Task: estimate the LDA result for NbNiCuAl (F-43m, cubic).
Answer: second-order elastic constant C44 91.78 GPa, Poisson's ratio (Voigt–Reuss–Hill average) 0.368, polycrystalline longitudinal sound velocity 5.950 km s⁻¹, polycrystalline transverse sound velocity 2.720 km s⁻¹ and Debye temperature (elastic) 388.3 K

Q: What does TASK give for CsNaMoCl6 (P312, trigonal) (+2.4% equibiaxial strain in (0001)) (remark: doubtful: the run may have ended in a false, metastable or unconverged electronic or spin state)?
A: The N(E) within ~0.2 eV of EF is 0.874 states/eV per atom, the spin polarization near the Fermi level is 100 % and the largest atomic spin magnetic moment is 1.921 μ_B.

Q: What does r2SCAN give for Sc3Ru2Cu (Cmmm)?
A: The intrinsic resistivity at 300 K is 10 uOhm cm.

Q: What does BEEF-vdW give for NiAl (Pmmn, orthorhombic)?
A: The softest optical mode frequency at q = 0 (negative if unstable) is 126.2 cm^-1.